Calculated properties

| Crystal | Space group | System | Theory | Ionization potential [eV] |
|---|---|---|---|---|
| Ba₂Ta₆O₁₅(TeO₃)₂ (111) | C2/m | top layer O, then O, Te, O, Ba and O, from the bulk band edges | r2SCAN | 7.42 |
| C28H28Br2Cd2N4O10 | P-1 | (101) surface, ending in O over H, from the bulk band edges | r2SCAN+rVV10 | 6.24 |